PBEsol0 run on triclinic C36H32O4 in #2, at 2 gigapascals finished: calculated minimum vertical band gap = 4.845 eV